β-Ge3N4
functional: hybrid DFT (HSE06)
calculated least direct gap: 3.70 eV
calculated band gap with spin-orbit coupling: 3.70 eV

PbPu(AsO4)2 (C2/m, No. 12)
functional: hybrid DFT (HSE06)
calculated least direct gap: 3.25 eV

CsRbYb2P2 (P4mm)
functional: hybrid DFT (HSE06)
calculated least direct gap: 1.64 eV
calculated band gap with spin-orbit coupling: 1.08 eV
calculated least direct gap with spin-orbit coupling: 1.12 eV

KLu(CO3)2 (C2/c)
functional: hybrid DFT (HSE06)
calculated least direct gap: 6.44 eV
calculated band gap with spin-orbit coupling: 6.44 eV

NaLiNi(PO4)F (P2_1/c, No. 14)
functional: r²SCAN+U
calculated least direct gap: 4.74 eV

Cu2ScInO4 (P-3m1, No. 164)
functional: hybrid DFT (HSE06)
calculated least direct gap: 3.10 eV
calculated band gap with spin-orbit coupling: 2.11 eV

Sr3UN4 (P2/c, No. 13)
functional: hybrid DFT (HSE06)
calculated least direct gap: 2.67 eV
calculated band gap with spin-orbit coupling: 2.39 eV
calculated least direct gap with spin-orbit coupling: 2.42 eV

SrCdP4O12 (P2_1/c, No. 14)
functional: hybrid DFT (HSE06)
calculated least direct gap: 6.63 eV
calculated band gap with spin-orbit coupling: 6.61 eV

C13H12BrN3O4 (Cc)
functional: hybrid DFT (HSE06)
calculated least direct gap: 3.67 eV
calculated band gap with spin-orbit coupling: 3.65 eV

Y2CoMnO6 (P21/c)
functional: hybrid DFT (HSE06)
calculated least direct gap: 3.04 eV

GaPoCl (Pnnm, No. 58)
functional: r²SCAN+rVV10
calculated least direct gap: 1.84 eV
calculated band gap with spin-orbit coupling: 1.23 eV

Sb2Se3 (Fdd2, No. 43)
functional: hybrid DFT (HSE06)
calculated least direct gap: 0.54 eV
calculated band gap with spin-orbit coupling: 0.38 eV
calculated least direct gap with spin-orbit coupling: 0.40 eV
measured: Sb2Se3 (Pnma): band gap = 1.15 eV; Sb2Se3 (phase not stated): smallest direct gap = 1.17 eV (polycrystal, stoichiometric)

C2H6Te2 (C2/c, No. 15)
functional: hybrid DFT (HSE06)
calculated least direct gap: 2.11 eV
calculated band gap with spin-orbit coupling: 2.10 eV
calculated least direct gap with spin-orbit coupling: 2.10 eV

C26H24Br2CoN4O8 (P-1)
functional: hybrid DFT (HSE06)
calculated least direct gap: 3.45 eV

Rb2Mg5P4 (Cmcm)
functional: DFT (r2SCAN)
calculated least direct gap: 2.57 eV

MgHg2Se3 (Imm2, No. 44)
functional: hybrid DFT (HSE06)
calculated least direct gap: 0.97 eV
calculated band gap with spin-orbit coupling: 0.87 eV
calculated least direct gap with spin-orbit coupling: 0.87 eV

Ag3ClF3 (P-1)
functional: hybrid DFT (HSE06)
calculated least direct gap: 1.24 eV

Tb5Dy3N8 (R-3m, No. 166)
functional: DFT (r2SCAN)
remark: 4f levels left out
calculated least direct gap: 0.33 eV

ZnGeO3 (C2/c, No. 15)
functional: DFT (r2SCAN)
calculated least direct gap: 2.70 eV

AcBiCd2O6 (R3, No. 146)
functional: hybrid DFT (HSE06)
calculated least direct gap: 2.27 eV
calculated band gap with spin-orbit coupling: 2.14 eV
calculated least direct gap with spin-orbit coupling: 2.28 eV

Tl3CrSb2Se6 (C2/m, No. 12)
functional: hybrid DFT (HSE06)
calculated least direct gap: 0.86 eV
calculated band gap with spin-orbit coupling: 0.54 eV

Ac2ZnTiO6 (P4mm, No. 99)
functional: hybrid DFT (HSE06)
calculated least direct gap: 4.47 eV
calculated band gap with spin-orbit coupling: 3.60 eV
calculated least direct gap with spin-orbit coupling: 4.47 eV

C8H12Br2Se (C2/c, No. 15)
functional: hybrid DFT (HSE06)
calculated least direct gap: 3.52 eV
calculated band gap with spin-orbit coupling: 3.52 eV

CsRhH4 (C2/c, No. 15)
functional: hybrid DFT (HSE06)
calculated least direct gap: 2.33 eV
calculated band gap with spin-orbit coupling: 2.32 eV